Relaxed structures from a DFT study of Ga on Al's site next to La on Al's site in Al2O3 (R-3c)

They can include metastable forms, forms that only their symmetry keeps from distorting, and reference structures, such as a clean host or a free molecule. Many lattices were held, and may come from another functional. Learned potentials proposed many of the starting structures, and made any amorphous part.

A supercell with the defect (74 Al, 1 Ga, 1 La and 114 O atoms, charge +2, net moment 2 μB), relaxed in HSE06:
190
Lattice="4.7596 10.9917 -4.3321 7.1393 -9.6178 -4.3321 -11.8989 -1.374 -4.3321" pbc="T T T"
Al 0.017 -0.007 -11.086
Al 0.006 -2.761 -10.616
Al -2.354 1.363 -10.624
Al 2.385 1.363 -10.579
O -3.136 -5.406 -9.756
O -0.92 -4.14 -9.76
O -3.103 -2.901 -9.798
O -0.684 -1.271 -9.772
O 4.033 -1.27 -9.756
O -3.221 -0.048 -9.818
O 6.216 -0.005 -9.759
O -3.082 2.872 -9.79
O -0.897 4.101 -9.757
O -3.095 5.385 -9.76
O 1.644 -2.856 -9.738
O 1.462 -0.003 -9.743
O -0.715 1.259 -9.75
O 4.036 1.255 -9.746
O 1.665 2.847 -9.738
Al -2.306 -1.424 -9.035
Al -4.765 2.829 -9.033
Al -4.794 -5.526 -8.909
Al -0.016 -5.499 -8.889
Al 2.387 -1.367 -8.905
Al 7.136 -1.374 -8.908
Al 0.037 2.732 -8.905
Al 4.76 2.74 -8.899
Al -2.384 6.87 -8.902
Al -2.428 -4.22 -8.488
Al -2.282 4.141 -8.489
Al -4.763 -8.262 -8.425
Al 2.386 -4.113 -8.396
Al 0.005 0.012 -8.427
Al 4.766 0.002 -8.416
Al 9.511 0.002 -8.423
Al 2.395 4.11 -8.418
Al -4.762 8.246 -8.429
La -4.685 0.007 -7.897
O -1.528 -2.747 -7.761
O -3.989 4.125 -7.714
O -3.838 -9.628 -7.582
O -6.407 -8.365 -7.598
O -1.668 -8.364 -7.562
O -4.034 -6.794 -7.576
O 0.731 -6.774 -7.611
O -6.224 -5.504 -7.582
O -1.463 -5.519 -7.589
O 3.292 -5.487 -7.569
O -4.031 -4.322 -7.576
O 0.726 -4.244 -7.579
O 5.481 -4.229 -7.584
O -6.378 -2.618 -7.592
O 3.1 -2.634 -7.581
O 7.86 -2.641 -7.597
O -3.482 -1.838 -7.552
O 0.909 -1.377 -7.578
O 5.671 -1.391 -7.6
O 10.449 -1.377 -7.592
O -6.792 -0.101 -7.566
O -1.694 -0.065 -7.602
O 3.107 -0.119 -7.582
O 7.861 -0.119 -7.589
O 0.735 1.485 -7.574
O 5.492 1.488 -7.578
O 10.273 1.48 -7.607
O -6.192 2.742 -7.568
O 3.307 2.746 -7.581
O 8.07 2.734 -7.589
O -1.385 2.807 -7.578
O 0.761 4.019 -7.571
O 5.48 4.021 -7.594
O -6.396 5.597 -7.576
O -1.635 5.616 -7.59
O 3.118 5.603 -7.579
O -3.833 6.864 -7.584
O -6.403 8.116 -7.59
O -1.644 8.143 -7.604
O -4.036 9.718 -7.572
O -3.831 2.029 -7.524
O 0.932 6.848 -7.55
Al -7.145 -6.886 -6.78
Al 9.507 -2.746 -6.781
Al -2.384 -6.889 -6.728
Al 2.369 -6.864 -6.725
Al -4.77 -2.908 -6.685
Al 0.084 -2.769 -6.692
Al 4.754 -2.753 -6.744
Al -7.26 1.425 -6.711
Al 2.389 1.371 -6.741
Al 7.141 1.365 -6.691
Al -2.237 1.499 -6.683
Al 0.008 5.492 -6.725
Al 4.759 5.497 -6.743
Al -4.776 5.568 -6.688
Al -2.39 9.61 -6.73
Al -4.743 -5.557 -6.263
Al -7.231 -1.379 -6.264
Al 2.382 -1.364 -6.259
Al 7.118 -1.386 -6.28
Al -9.569 2.747 -6.261
Al 0.058 2.789 -6.252
Al 4.761 2.754 -6.267
Al -2.367 6.869 -6.255
Al 7.149 6.886 -6.28
Al 2.373 -9.616 -6.226
Al -0.012 -5.51 -6.249
Al 4.751 -5.5 -6.243
Al 2.378 6.867 -6.235
Al -4.804 2.775 -6.12
Ga -2.363 -1.346 -6.043
O -5.45 -1.439 -5.545
O 6.36 0.071 -5.454
O -3.219 0.215 -5.504
O -5.677 1.323 -5.488
O 6.423 2.715 -5.467
O 4.029 -9.733 -5.431
O 1.642 -8.133 -5.419
O 6.4 -8.142 -5.429
O -0.919 -6.877 -5.418
O 3.826 -6.877 -5.419
O -3.101 -5.629 -5.408
O 1.64 -5.612 -5.425
O 6.397 -5.621 -5.408
O -5.486 -4.043 -5.404
O -0.733 -4.001 -5.427
O 4.029 -4.016 -5.414
O -8.066 -2.759 -5.411
O 1.473 -2.753 -5.409
O 6.211 -2.761 -5.416
O -10.259 -1.496 -5.407
O -0.657 -1.494 -5.414
O 4.018 -1.507 -5.423
O -7.906 0.115 -5.369
O 1.641 0.114 -5.421
O -10.458 1.365 -5.41
O -0.914 1.396 -5.402
O 3.813 1.373 -5.436
O -7.886 2.637 -5.411
O 1.66 2.638 -5.406
O -0.722 4.242 -5.409
O 4.037 4.236 -5.402
O -5.491 4.257 -5.411
O -3.31 5.499 -5.421
O 1.462 5.494 -5.402
O 6.205 5.54 -5.435
O -0.729 6.758 -5.422
O 4.028 6.759 -5.41
O 1.647 8.359 -5.421
O 6.409 8.351 -5.423
O 3.83 9.618 -5.428
O -3.32 -2.827 -5.334
O -3.102 2.689 -5.346
Al 4.754 -8.251 -4.582
Al 2.385 -4.139 -4.579
Al -9.55 -0.011 -4.555
Al 4.702 -0.018 -4.623
Al 2.376 4.125 -4.57
Al 4.757 8.248 -4.588
Al -2.362 -4.172 -4.535
Al -4.805 -0.008 -4.511
Al 0.023 0.023 -4.546
Al -2.364 4.161 -4.544
Al 2.375 -6.889 -4.086
Al 0.006 -2.764 -4.058
Al 4.758 -2.75 -4.099
Al -7.191 1.356 -4.065
Al 2.373 1.366 -4.087
Al -0.001 5.498 -4.089
Al 4.75 5.495 -4.087
Al -4.739 -2.79 -4.043
Al -2.395 1.429 -4.04
O 3.1 -5.392 -3.258
O 0.924 -4.125 -3.256
O -4.034 -1.261 -3.278
O 3.216 -0.074 -3.269
O -6.227 -0.007 -3.26
O -1.495 -0.005 -3.299
O -4.052 1.262 -3.252
O -1.65 -2.862 -3.249
O 3.11 -2.871 -3.249
O 0.697 -1.267 -3.241
O 0.714 1.257 -3.247
O -1.651 2.875 -3.225
O 3.042 2.881 -3.239
O 0.9 4.128 -3.241
O 3.106 5.382 -3.244
Al -2.381 -1.378 -2.399
Al 2.34 -1.401 -2.41
Al -0.007 2.747 -2.398
Al -0.003 -0.001 -1.912
